| Compound | Space group | System | Functional | Remark | Maximum zone-center phonon frequency (no LO-TO splitting) [1/cm] |
|---|---|---|---|---|---|
| orthorhombic InAl3Sb2As2 | Amm2 | - | HSE06 hybrid DFT | without LO-TO splitting | 347 |
| ZnY3C | Pm-3m | - | MACE-MPA-0 (machine-learned potential) | without LO-TO splitting | 288 |
| hexagonal Mg3Pd2PtGa3 | P-62m | - | GGA-PBEsol | without LO-TO splitting | 268 |
| XeF2 | I4/mmm | at 2 GPa | DFT-LDA | without LO-TO splitting | 500 |
| tetragonal Sb2O2Te | I4/mmm | - | r2SCAN meta-GGA | without LO-TO splitting | 367 |
| trigonal Ta4W2Ru3 | P-3m1 | - | GGA-PBEsol | without LO-TO splitting | 194 |
| hexagonal RbAcSe2 | P63/mmc | - | HSE06 hybrid DFT | without LO-TO splitting | 170 |
| monoclinic CaThBr6 | C2/m | - | r2SCAN+D3(BJ) | without LO-TO splitting | 223 |